[MGGAC] SrHOCl in No. 186, I_Cl, substituted fraction x = 1/8: calculated widest gap near the Fermi level = 5.782 eV, calculated gap between filled and empty levels = 5.782 eV